Calculated properties

Task: estimate the result of a mean-field microkinetic model on r2SCAN+rVV10//rev-vdW-DF2 (worse than guessing on published processes) for AB-type Cu-on-Cu(111) thermal ALD (A = Cu(acac)2, B = CH3CH(CH3)OH) (doses: 10 Pa for 2 s then 100 Pa for 10 s, with 5 s purges, acac: acetylacetonate) (remark: this model missed its lab check; the precursor already loosens a ligand as it lands; the model has no sink for the precursor's carbon, so any that stays limits growth; self-limited growth).
Answer: net areal density of Cu atoms added per cycle at 300 °C 4.3 atoms/nm²